crystal, case, method, remark, result
RuF3 adsorbed on Al-terminated RuAl(100), -, r2SCAN+rVV10//rev-vdW-DF2, "the same calculation in rev-vdW-DF2 missed its lab check; some starts fell apart, so it may be short-lived", "chemisorption or physisorption energy (negative if bound) -6.31 eV; ΔE_f (vs. Ru(s), HF(g), H2(g)) -2.29 eV"
"EtOH adsorbed on bare α-quartz SiO2(0001), closed by siloxane bridges", "coverage 0.70 per nm², intact", r2SCAN+rVV10, not checked against measurements, "E_slab+ads − E_slab − E_ads,free -0.31 eV"
TiCl4 on AlN(0001) with 75% of top Al sites capped by NH2 and 25% by NH3, 1.00 intact molecules per nm², RPBE-D3//r2SCAN+rVV10, not checked against measurements; the slab has an unscreened polarization field, "E_slab+ads − E_slab − E_ads,free -0.47 eV"
CoCp2 adsorbed on bare amorphous InGaZnO4, "coverage 0.86 per nm², intact", RPBE-D3//r2SCAN+rVV10, "not checked against measurements; the gap nearly closes, so it's sensitive to the cell and method; one small patch, and a learned potential made the glass", "E_slab+ads − E_slab − E_ads,free -1.46 eV"